delta-CuTi (P4/mmm) | r²SCAN | maximum zone-centre phonon frequency ω_max of the modelled cell: 295.3 1/cm
ordered HgTeSe1.5S0.5 (Cm) | rVV10 | maximum zone-centre phonon frequency ω_max of the modelled cell: 269.7 1/cm
Li2NaBrI2 (I4/mmm) | GGA-PBEsol | maximum zone-centre phonon frequency ω_max of the modelled cell: 179.1 1/cm
GaMoSb (I4mm) | MACE-MPA-0 (machine-learned potential) | maximum zone-centre phonon frequency ω_max of the modelled cell: 188.0 1/cm
ordered Ga0.25Al0.75Sb (Pmm2) | r²SCAN | maximum zone-centre phonon frequency ω_max of the modelled cell: 335.0 1/cm
Cd3Se2S (Cmc21) | GGA-PBEsol | maximum zone-centre phonon frequency ω_max of the modelled cell: 275.3 1/cm | E_mix (ref. CdS and CdSe, both P63mc): 1.807 meV atom⁻¹
ZnCdSe2 (Cmmm) | vdW-DF3-opt2 | maximum zone-centre phonon frequency ω_max of the modelled cell: 217.8 1/cm | E_mix (ref. CdSe and ZnSe, both P42/mnm): 8.618 meV atom⁻¹
Cd5ZnO6 (P-4m2) | HSE | maximum zone-centre phonon frequency ω_max of the modelled cell: 591.0 1/cm